DFT results

[ωB97X-D3(BJ)] homogeneous gas reaction in which Ta(CH₃)₂Br₃ and Al(CH₃)₃ swap ligands to yield Ta(CH₃)₃Br₂ and Al(CH₃)₂Br: distance between the Ta and Br atoms of the reacting bond in the first reactant = 2.47 Å, first-reactant Mayer bond order for the Ta–Br bond that undergoes reaction = 1.11, Hirshfeld charge q_Ta in reactant 1 = 0.59 e, internuclear distance of the reacting Al–C bond in the second reactant = 1.96 Å, Mayer bond order of the reacting Al-C bond in the second reactant = 1.05, aluminum partial charge in reactant 2 (Hirshfeld scheme) = 0.59 e
[ωB97X-D3(BJ)] the transition state of the gas-phase protolysis Ta(OH)2Br3 + H2O → Ta(OH)3Br2 + HBr, singlet path, step 1 of 2: Ta–Br separation for the bond that undergoes scission in the reaction = 3.52 Å, Mayer bond index of the Ta-Br bond that the reaction cleaves = 0.22, H–O separation for the bond that undergoes scission in the reaction = 1.02 Å, Mayer bond index of the H-O bond that the reaction cleaves = 0.80, d(Ta–O) for the bond formed by the reaction = 2.22 Å, Mayer bond order for the tantalum–oxygen bond established in the course of the reaction = 0.46